| Formula | Symmetry | System | measured | Theory | Remark | Result |
|---|---|---|---|---|---|---|
| orpiment (As2S3) | - | antimony dopant on a sulfur site (site 1 of 3), 1 in every 24 substituted | undoped As2S3 (monoclinic, P21/c): band gap = 2.5 eV | DD-RSH-CAM | doubtful | computed largest gap near EF 1.354 eV |
| tetragonal AgCa3Mg2 | P4/mmm | neutral calcium vacancy (13-fold site), 24-atom supercell | - | hybrid DFT (HSE06) | - | electronic density of states near the Fermi level (within about 0.4 eV) 0.618 states/eV per atom |
| Pd3PtZnCd | I4/mmm | - | - | DFT (PBEsol) | - | K0 178 GPa |
| (0 0 1)-oriented tetragonal Au2Ho surface | I4/mmm | film thickness 4.5 Å | - | HISS | doubtful | electronic density of states near the Fermi level (within about 0.2 eV) 0.507 states/eV per atom |
| (1 0 0)-oriented orthorhombic AuBaGa2Mg surface | Imm2 | film thickness 6.7 Å | - | r²SCAN+SOC | - | E_surf 0.9 J/m^2 |
| (0 1 0)-oriented monoclinic CdClO2Sb surface | P21/m | film thickness 6.0 Å | - | DFT (r2SCAN) | - | ⟨dNN⟩ 2.120 Å; vertical distance between the film's topmost and bottommost nuclei 4.474 Å; closest atom–atom distance 1.969 Å |
| Na2ScCrSe4 | P2/m | - | - | PBEsol+DMFT | - | maximum dynamically screened moment of a d shell in the paramagnetic state 3.299 μ_B; highest instantaneous on-site magnetic moment of the d electrons 3.490 μ_B |
| tetragonal Ir9Mn2Rh | P4/mmm | gold dopant on a rhodium site, 1 in every 4 substituted | - | DFT (PBEsol) | - | energy of substitution 1.3 eV |